Compound & Space group & Theory & Enthalpy of formation [eV per atom] \\
\hline
orthorhombic Sc$_{2}$Ge$_{5}$ & Imma, orthorhombic & r²SCAN & -0.47 \\